DFT results

Formula  Symmetry  Case  Functional  Calculated band gap [eV]  lab value
beta-lithium antimonide  -  ε_biax = +2.4% in the (111) plane  GW (G₀W₀@PBEsol)  1.21  unstrained Li3Sb (β, Fm-3m): band gap 1.25 eV
hexagonal lithium phosphide  #194  ε_biax = +3% in the (0001) plane  GW (G₀W₀@PBEsol)  1.60  -
InSbS3  C2/m  -  r2SCAN meta-GGA  0.00  -
CdZnSn2O6  R3  R3 order with 46% unlike pairs  DFT (PBEsol)  1.23  -